Calculated properties

Q: What does isotropic Eliashberg theory in r²SCAN give for YScRu2Rh2 in Imm2?
A: The T_c (iso. Eliashberg, r2SCAN) is 2.4 K.

Q: What does isotropic Eliashberg theory in r²SCAN give for Zr2TcIr in Fm-3m?
A: The T_c (iso. Eliashberg, r2SCAN) is 0.0 K.

Task: estimate the isotropic Eliashberg theory in r²SCAN result for Pt4PbSb7 in R3.
Answer: T_c (iso. Eliashberg, r2SCAN) 0.0 K

Task: estimate the isotropic Eliashberg theory in r²SCAN result for Pt3Ga in P4/mbm.
Answer: T_c (iso. Eliashberg, r2SCAN) 0.1 K

Q: What does isotropic Eliashberg theory in r²SCAN give for Zr2MoTc3 in R-3m?
A: The T_c (iso. Eliashberg, r2SCAN) is 8.3 K.

Q: What does isotropic Eliashberg theory in r²SCAN give for RhH2 in Fm-3m?
A: The T_c (iso. Eliashberg, r2SCAN) is 0.2 K.

Task: estimate the isotropic Eliashberg theory in r²SCAN result for Zr2TcCd in P4/mmm.
Answer: T_c (iso. Eliashberg, r2SCAN) 4.9 K

Q: What does isotropic Eliashberg theory in r²SCAN give for NbZnAl2 in I4/mmm?
A: The T_c (iso. Eliashberg, r2SCAN) is 0.0 K.